Calculated properties

Q: What does r²SCAN give for P trapped at a vacancy of Ni in Ni3Al (Pm-3m) (remark: not checked against measurements; run without spin, though r2SCAN would give the crystal moments)?
A: The log10 of the vacancy concentration per host atom required to trap 50% of the P at 100 °C is -44.9, the log10 of the vacancy concentration per host atom required to trap 50% of the P at 400 °C is -25.5 and the log10 of the vacancy concentration per host atom required to trap 50% of the P at 800 °C is -16.6.

Q: What does RPBE on rescaled r2SCAN geometries give for phosphorus trapped by the aluminum vacancy in AlOs (Pm-3m) (remark: not checked against measurements; the lone vacancy reconstructs, with one Os atom moved from its own site to a site of Al)?
A: The log10 of the vacancy concentration per host atom required to trap 50% of the P at 100 °C is -80.3, the log10 of the vacancy concentration per host atom required to trap 50% of the P at 400 °C is -44.4 and the log10 of the vacancy concentration per host atom required to trap 50% of the P at 800 °C is -27.8.